Computed values

crystal & symmetry & case & functional & remark & result \\
\hline
VTaNb & P3m1, no. 156 & - & PBEsol & - & volume 16.2 Å³/atom \\
FrCsPb2F6 & Fm-3m, no. 225 & - & B3LYP & - & calculated smallest direct gap 4.521 eV \\
SrLaAuSTe2 & Cmcm, no. 63 & - & PBEsol & doubtful & static dielectric constant 18.4 \\
Li4RaSb2 & R-3m & +1% biaxial strain in the (0001) plane & HSE06 & - & volume 25.9 Å³/atom \\
Na3Nb2BiO9 & P-3m1, no. 164 & - & HSE06+BSE & - & binding energy of the lowest direct exciton 0.460 eV; refractive index at 589 nm with excitons 2.339 \\
WIn2AsO8 & Cmmm, no. 65 & - & r2SCAN & - & density 7.296 g/cm³; mean distance to the nearest neighbour 1.941 Å; lattice constant a 6.596 Å; lattice constant b 6.853 Å; lattice constant c 6.207 Å; mean distance from the As site to its 6 nearest neighbours 1.925 Å \\
CuScTe2 & I-42d, no. 122 & - & HSE06 & doubtful & hole mass (harmonic mean over directions) 2.168 m_e \\
Hf4TeS & Amm2, no. 38 & - & r2SCAN+SOC & - & calculated band gap 0.00 eV \\
BaCu2Al & R-3m, no. 166 & - & PET-MAD-S 1.6 (machine-learned potential) & - & volume 23.1 Å³/atom \\
Zr4Ti3NbGe4 & I-42m, no. 121 & - & MACE-MPA-0 (machine-learned potential) & - & shear modulus (Hill average) 69.13 GPa; Young's modulus (Hill average) 176.8 GPa; highest zone-centre vibration of the computed cell 274.3 cm⁻¹; energy of mixing from ZrTiGe and ZrNbGe in the P4/nmm structure -6.667 meV/atom; Poisson's ratio (Hill average) 0.279; longitudinal speed of sound in a polycrystal 5.774 km/s \\
Ta2V4C3N3 & P3m1, no. 156 & - & MACE-MPA-0 (machine-learned potential) & - & shear modulus (Hill average) 111.5 GPa; Young's modulus (Hill average) 289.4 GPa; elastic constant C11 476.8 GPa; elastic constant C12 150.9 GPa; elastic constant C13 139.5 GPa; elastic constant C33 360.5 GPa \\
Mg3Au2Zn & P4/mmm, no. 123 & - & PET-OMAD-S (machine-learned potential) & without LO-TO splitting & highest zone-center phonon 277 cm-1 \\
Al2AsSb & I-42d, no. 122 & +1.2% biaxial strain in the (001) plane & rSCAN & - & calculated band gap 1.41 eV \\
CoAuBi3 & P21/m, no. 11 & -1% biaxial strain in the (001) plane & PET-OMat-S (machine-learned potential) & - & lowest optical phonon at the zone centre (negative if imaginary) 29.88 cm⁻¹ \\
Cs3RbAu2P2 & Pm & -3% biaxial strain in the (001) plane & PBEsol & - & volume 31.9 Å³/atom \\
CdZn4S2Se3 & R3m, no. 160 & - & PBEsol & - & electron effective mass 0.11 m_e \\
ZnCN2 & I-42d, no. 122 & -0.5% uniaxial strain along [110] & r2SCAN & without LO-TO splitting & highest zone-center phonon 2110 cm-1 \\
Sc2PdAuAg2 & Amm2, no. 38 & - & HSEsol & - & density of states within about 0.4 eV of the Fermi level 0.378 states/eV per atom; energy of mixing from ScAuAg and ScPdAg in the I4mm structure -2.275 meV/atom \\
BaAu2SiSe2Te2 & C2, no. 5 & - & HSE12s & - & volume 31.1 Å³/atom \\
Mn6SSe2Te3 & Pm, no. 6 & - & r2SCAN+rVV10 & not the ground state & formation energy -0.71 eV/atom \\
PdNiSn4 & P4/mmm, no. 123 & at 2 GPa & PBEsol & - & lowest optical phonon at the zone centre (negative if imaginary) 75.46 cm⁻¹ \\
CuGa4AlTe8 & P-42m, no. 111 & - & HSEsol & without LO-TO splitting & highest zone-center phonon 327 cm-1 \\
Hf2CoCu & Fm-3m, no. 225 & - & HSE06 & without LO-TO splitting & highest zone-center phonon 158 cm-1 \\
L12 NbCo3 & - & - & MACE-MPA-0 (machine-learned potential) & - & volume 12.2 Å³/atom \\